[r2SCAN meta-GGA] amorphous Ta94Al6 oxide (remark: a learned potential made the glass): static dielectric constant ε0 = 17.9
[r2SCAN meta-GGA] non-crystalline ZrLaHfAlOx (Zr:La:Hf:Al = 34:32:23:11) (remark: a learned potential made the glass): static dielectric constant ε0 = 20.8
[a learned potential] non-crystalline Ga–Si–Te–Se (13 at.% Ga, 7 at.% Si, 59.2 at.% Te and 20.8 at.% Se): density = 5.024 g/cc, total atom concentration = 29.38 atoms/nm³, mean coordination number ⟨r⟩ = 2.579
[r²SCAN+rVV10] non-crystalline SiBGeOx (Si:B:Ge = 51:34:15) (remark: a learned potential made the glass): density = 2.332 g/cc, E-modulus = 42.8 GPa, ⟨CN_cation⟩ = 3.66, mean bond length = 1.572 Å, energy of formation from the elements = -2.62 eV/atom
[r2SCAN meta-GGA] a-Fe–Ga–B–P (63 at.% Fe, 7 at.% Ga, 20 at.% B and 10 at.% P) (remark: a learned potential made the glass): density = 7.021 g/cc, mean coordination = 11.7, mean bond length = 2.462 Å, energy of formation from the elements = -0.0598 eV/atom
[r²SCAN+rVV10] non-crystalline titanium silicon oxide (Ti0.78Si0.22O2) (remark: a learned potential made the glass): density = 3.472 g/cc, E-modulus = 103 GPa, ⟨CN_cation⟩ = 5.10, mean bond length = 1.870 Å, energy of formation from the elements = -3.20 eV/atom
[r2SCAN meta-GGA] non-crystalline SnGaMgOx (Sn:Ga:Mg = 52:29:19) (remark: a learned potential made the glass): static dielectric constant ε0 = 13.1
[r²SCAN with HSE06's shift] non-crystalline TiTaOx (Ti:Ta = 52:48) (remark: a learned potential made the glass): calculated Tauc band gap = 4.20 eV, optical constant n at 633 nm = 2.253